TiSnSSe3 (Pm) | r2SCAN (remark: doubtful: it includes the strain energy of another functional's geometry) | E_form -0.84 eV per atom
TiVGe (I4/mmm), (001) surface, 13.8 Å film | HSE06 | density of states within about 0.2 eV of the Fermi energy 0.363 states/eV per atom